| crystal | symmetry | system | method | remark | result |
|---|---|---|---|---|---|
| alpha-quartz SiO2 | P3221, No. 154 | Nb(Si), net spin moment: 0 μB for charge +1, 1 μB for charge 0 | DFT-r2SCAN | such energies were too low in their lab check | vertical emission energy for radiative capture of an electron by the defect in charge state +1 1.25 eV; Franck-Condon photoionization energy for electron release from charge 0 4.17 eV; vertical emission energy for recombination of a valence band hole with the defect in charge state 0 2.44 eV; vertical optical ionization energy, hole to the valence band, initial charge state +1 5.36 eV |
| GaCl3 on the bare rhodium (111) surface | - | molecularly adsorbed at 1.01 per nm² | vdW-DF2 | at best metastable, as a reacted form is lower in r2SCAN+rVV10 | d_min(Ga_ads-Rh_surf) 2.45 angstrom |
| the aqueous cleavage of the Ga-N bond of [Ga(OH)3-NH2]⁻ (a cluster model of GaN in an alkali) by F⁻ | - | 3 further explicit waters, etchant at 1 mol/L, a path on which the metal first binds the new group | ωB97M-V/SMD//B3LYP-D4 | this method missed its lab check; continuum solvation is poor at so high a charge; the metal has fewer neighbors than in many solids, so may react far more easily than its film; the metal may hold too few waters; ωB97M-V's barriers on metals are below measured ones | ΔG‡(25 °C, largest rise from reactants or any earlier minimum) 47.5 kJ/mol; log10 k (Eyring, per bond, k in s⁻¹, 25 °C, 1 M etchant) 4.5 |
| aqueous cleavage of the B-O bond of [B(OH)3-OH]⁻ by H2O2 (keeping its O-O bond) | - | 3 extra explicit H2O, [etchant] = 1 M, dissociative mechanism | r²SCAN-D4/SMD//B3LYP-D4 | this method missed its lab check | ΔG‡(25 °C, largest rise from reactants or any earlier minimum) 38.2 kJ/mol; log10 k (Eyring, per bond, k in s⁻¹, 25 °C, 1 M etchant) 6.1 |
| dissociation of adsorbed P2 into 2 adsorbed P atoms on Al/Rh-terminated RhAl(110) | - | - | r²SCAN+rVV10//rev-vdW-DF2 | not checked against measurements; an adsorbate's atoms are at most weakly bonded to each other | reaction energy relative to isolated adsorbed species, without coadsorbate interactions 0.15 eV |
| the reaction Mo(PhMe)2(g) + 3 (CH3)3CNH2(g) → Mo(s) + 3 CH3C(CH2)CH3(g) + 3 CH3CN(g) + 4 C2H4(g) | - | - | ωB97M-V with measured sublimation enthalpies | this method missed its lab check | enthalpy change of the reaction at 298 K 5.00 eV |
| non-crystalline In-Ga oxide of metal composition In:Ga = 1:1 | - | Ga atom (bonded to 4 O; 3.80 Å from the defect) at interstitial H (charge -1; as a hydroxyl; nearest metals In at 2.6 Å, In at 2.7 Å, Ga at 2.8 Å, In at 2.8 Å and In at 3.0 Å) | HSE06 on r²SCAN geometries | such values missed their lab check; a learned potential made the glass; the structure isn't a minimum in HSE06; metals trap two of the electrons, and in HSE06 such forms are almost never as stable as charge +1; includes a lasting rearrangement of the glass | ⁷¹Ga quadrupolar coupling constant C_Q -10.9 MHz |
| the aqueous oxidation of the Ga-P bond of GaCl2(H2O)-PH2 (a cluster model of GaP) by H2O2 | - | 3 further explicit waters, etchant at 1 mol/L, an alternative to the lowest path found, multistep oxidation | ωB97M-V/SMD//B3LYP-D4 | this method missed its lab check; probably too high, as this functional overestimates saddles with a long O-O bond; the metal has fewer neighbors than in many solids, so may react far more easily than its film; the metal may hold too few waters; ωB97M-V's barriers on metals are below measured ones | ΔG‡(25 °C, largest rise from reactants or any earlier minimum) 113.1 kJ/mol |
| RuO2F3(H2O)⁻ (aq) | - | distorted octahedral, triplet | B3LYP-D4/C-PCM with no outer waters | - | oxygen–hydrogen bond length for the most positive hydrogen 0.972 angstrom; zero-point vibrational energy (ZPVE) 96.7 kJ/mol; coordination number of Ru 6 |
| SiMe3F adsorbed on amorphous Al2O3 with 7.2 OH per nm² | - | molecularly adsorbed at 0.90 per nm² | r²SCAN+rVV10 | one small patch, and a learned potential made the glass; the surface is metastable, as it has a lower form | E_def(surface) 0.28 eV; molecular deformation energy on adsorption 0.08 eV; interaction term of the adsorption energy, with adsorbate and surface in their deformed geometries -1.19 eV; nonlocal dispersion contribution to the adsorption energy -0.33 eV |
| 3C-SiC | F-43m | O on C's site next to a vacancy of Si, 3C polytype, charge +1, spin 3/2, about C3v symmetry, nucleus: O with 3 Si at 1.84 to 1.85 Å, part of the defect, 3.5 Å from the atom with the most spin | r²SCAN on HSE06 geometries | a state with opposed spins is lower; not HSE06's ground state; in a test radical the isotropic part was over 25% off the all-electron value | a_iso(¹⁷O) -2.35 MHz; anisotropic ¹⁷O hyperfine coupling constant b (A∥ = a + 2b) -0.87 MHz |
| Co1 Si2 | - | open ledge with line direction [11-2] on the (111)-oriented surface, fluorite structure, unreconstructed, terrace ending in a whole Si-Co-Si layer, one layer high, from the vicinal (132) surface with terraces 7.5 Å wide, third lowest-energy edge termination in PBEsol at midway chemical potentials, whose least coordinated atom is Co with 4 neighbours, with 1 fewer Si atom per period than the crystal and its terraces would have, mean over the Si atoms with 9 neighbours within 2.76 Å | DFT-PBEsol | - | outward displacement from the bulk position normal to the vicinal surface -0.04 angstrom; mean bond strain with respect to the bulk crystal -1.1 % |
| amorphous In-Ga-Zn oxide (In:Ga:Zn = 1:3:2) | - | Ga atom (bonded to 4 O at 1.81 to 1.93 Å), defect-free, quenched sample 3 | HSE06 on r²SCAN geometries | such values missed their lab check; a learned potential made the glass | ⁷¹Ga quadrupolar coupling constant C_Q 21.4 MHz |
| gaseous CoMe2 | - | name: dimethylcobalt | B2GP-PLYP-D3(BJ)//ωB97X-D3(BJ) | - | doublet–quartet electronic energy gap (ED − EQ) 0.44 eV |
| gas-phase reaction HfF4(thf) → HfF4 + THF | - | thf: tetrahydrofuran | a collision-limit estimate on PBE0-D3(BJ) | not checked against measurements | log10(k∞,max/s⁻¹) at 200 °C 7.4; log10(k∞,max/s⁻¹) at 300 °C 9.2; log10(k∞,max/s⁻¹) at 400 °C 10.4 |
| gas-phase ion-pair dissociation e⁻ + RuO2Br2 → RuO2Br⁺ + Br⁻ + e⁻ | - | - | ωB97M-V//ωB97X-D3(BJ) | not checked against measurements; a ground state's spin is unsure | 0 K thermochemical limit for the reaction 8.93 eV |